First-principles data

MACE-MPA-0 (machine-learned potential) run on Nb5Ti3N8 (P2/m), -3% uniaxial strain along [010] finished: mean atomic volume = 10.3 Å³ per atom
SevenNet-l3i5+D3(BJ) (machine-learned potential) run on Ba2HgB2O6 (R-3m), at 8 GPa finished: mean atomic volume = 13.2 Å³ per atom